DFT results

PET-OMat-S (machine-learned potential) gives ScIn₂B₂N₅ (space group R3m) a lowest optical phonon frequency at Γ (imaginary shown as negative) of -162.2 cm^-1. SevenNet-l3i5 (machine-learned potential) predicts that TlHgF₃ (space group Pm3̄m) has a lowest optical phonon frequency at Γ (imaginary shown as negative) of -85.43 cm^-1. LDA predicts that Fe₃GaZn₂ (space group P4/mmm) (remark: doubtful: it relaxed to a cell whose proportions differ from the given one's by over 8%) has a lowest optical phonon frequency at Γ (imaginary shown as negative) of 148.2 cm^-1. PET-OMat-S (machine-learned potential) predicts that Sr₂BiI (space group P4/mmm) has a lowest optical phonon frequency at Γ (imaginary shown as negative) of 31.08 cm^-1. PET-OMat-S (machine-learned potential) predicts that CaFeBi₂O₆ (space group R3) has a lowest optical phonon frequency at Γ (imaginary shown as negative) of 104.1 cm^-1. MACE-MPA-0 (machine-learned potential) predicts that Pd₂PTe₃ (space group P3̄m1) has a lowest optical phonon frequency at Γ (imaginary shown as negative) of 44.91 cm^-1. SevenNet-l3i5 (machine-learned potential) predicts that CsY₂Br₇ (space group Cmmm) has a lowest optical phonon frequency at Γ (imaginary shown as negative) of 24.57 cm^-1. optB88-vdW predicts that Rb₂CaMgBi₂ (space group P4̄m2) has a lowest optical phonon frequency at Γ (imaginary shown as negative) of 51.69 cm^-1.